Simulation summary

cubic O3Y2 (Ia-3), Au_i center, in the lowest-energy configuration along its migration path
functional: HSE06
remark: a rival form or path lies close; not checked against measurements
relaxation volume at charge -1, Fermi level at the top of the valence band: 24.5 Å3
relaxation volume of the defect with charge -1, electron chemical potential at the CBM: 19.9 Å3

4H-CSi, (V_C + Mg_Si) complex, lowest-energy structure taken separately for each charge
functional: DD-r2SCAN
remark: not checked against measurements
relaxation volume at charge +1, Fermi level at the top of the valence band: 4.2 Å3
relaxation volume of the defect with charge +1, electron chemical potential at the CBM: 4.7 Å3
dΔE_f/dε for (001) in-plane biaxial strain (positive in tension), q = +1, εF = 0 at the VBM: -118 meV/%
strain sensitivity of the defect formation energy under [100] uniaxial tensile stress, signed minimum over orientations (q = +1, Fermi level at VBM): -63 meV/%
upper limit over orientations of the formation energy vs. tensile strain slope, uniaxial stress along [100], charge +1, Fermi energy at the valence band edge: -16 meV/%

alpha-Al2O3 (R-3c), (H_i + Y_Al) complex, lowest-energy structure taken separately for each charge
functional: DD-r2SCAN
remark: not checked against measurements
relaxation volume at charge -1, Fermi level at the top of the valence band: 18.2 Å3
relaxation volume of the defect with charge -1, electron chemical potential at the CBM: 10.1 Å3
dΔE_f/dε for (001) in-plane biaxial strain (positive in tension), q = -1, εF = 0 at the VBM: -693 meV/%
dE_f/dε (uniaxial stress ∥ [100], tensile ε > 0, q = -1, EF = E_VBM): -244 meV/%